Simulation summary

Within DFT-PBE, the (11-20) surface of FePd (space group R-3m, rhombohedral) (9.5 Å film) is found to have a density of states within about 0.2 eV of the Fermi level of 0.938 states/eV per atom. When InN (P63mc) is measured, the electron affinity is 5.8 eV. The (110) surface of InN (space group F-43m, cubic) (10.6 Å film) was studied in DFT-PBE, where its electron affinity equals 4.74 eV. SiS2O6 (space group P21/c) was studied in DFT (r2SCAN), where its formation energy equals -1.70 eV/atom. SnGe2SiO8 (space group C2, monoclinic) was studied in LAK, where its hole mass (harmonic mean over directions) equals 3.663 m_e. Within DFT-PBEsol, the Sb_Re defect in MoReS2Te2 (space group Imm2, orthorhombic) (1 in 4) is found to have a substitution energy of 2.06 eV. The Mo_Al defect in B2 CoAl (1 in 16) was studied in DFT-PBEsol (remark: doubtful), where its density of states within about 0.4 eV of the Fermi level equals 0.586 states/eV per atom and its spin polarisation near the Fermi level equals 16.83 %. Within PET-OMAD-S (machine-learned potential), CsK3Cl2I2 (space group I4/mmm, tetragonal) is found to have a volume of 40.3 Å³/atom. Within DFT-PBE, Nb5CN4 (space group I4/m, tetragonal) is found to have a formation energy of -0.94 eV/atom.